Calculated properties

crystal	space group	system	method	50% quantile of the κ_L-weighted phonon frequency distribution for a 100 nm grain size [1/cm]	90% quantile of the κ_L-weighted phonon frequency distribution for a 100 nm grain size [1/cm]
tetragonal Sr2CoN2	I4/mmm	T = 600 K	r2SCAN meta-GGA	93	169
rhombohedral SrGa2P2	R-3m	T = 600 K	r2SCAN meta-GGA	86	145
orthorhombic ErCoO3	Pnma	T = 600 K	r²SCAN+U	83	322
orthorhombic Hg2BeTe3	Cmc2_1	T = 300 K	r²SCAN+rVV10	23	87
monoclinic Y2CoPdO6	P2_1/c	T = 600 K	r²SCAN+U	79	261
SrCo2Fe(PO4)3	Imma	at 600 K	r²SCAN+U	73	429
monoclinic K2Mn3Cl8	C2/m	T = 300 K	r²SCAN+U+rVV10	38	112
rhombohedral Ca3Al2(SeO3)6	R-3c	T = 300 K	r2SCAN meta-GGA	55	126
monoclinic BiScS3	P2_1/m	T = 600 K	r²SCAN+rVV10	53	195
CdI2-type CoI2	-	T = 300 K	r²SCAN+U+rVV10	52	88
monoclinic TiVO4	Cm	T = 600 K	r²SCAN+U	124	333
orthorhombic Cs3SbS4	Pnma	T = 300 K	r²SCAN+rVV10	24	66
Ho3GaO6	Cmc21	at 600 K	r2SCAN meta-GGA	60	193
SrMgSbF	P4/nmm	at 300 K	r2SCAN meta-GGA	65	230
triclinic Ca2WN3	P-1	T = 600 K	r2SCAN meta-GGA	65	311
rhombohedral Cu2MgO4	R3m	T = 600 K	r2SCAN meta-GGA	86	223
rhombohedral Sr3MgPtO6	R-3c	T = 600 K	r2SCAN meta-GGA	80	266
hexagonal La3FeAlS7	P6_3	T = 300 K	r2SCAN meta-GGA	41	140
gamma-Zn3(PO4)2	-	T = 300 K	r2SCAN meta-GGA	61	226
orthorhombic ordered Sr0.5Ca0.5SnO3	Pmc2_1	T = 600 K	r2SCAN meta-GGA	77	386
triclinic Ba2B2O5	P-1	T = 300 K	r2SCAN meta-GGA	42	149
rhombohedral SrLaON	R3m	T = 300 K	r2SCAN meta-GGA	93	194
monoclinic Zn2Mn3O8	C2/m	T = 300 K	r²SCAN+U	91	304
spinel ZnCr2Se4	-	T = 300 K	r2SCAN meta-GGA	66	140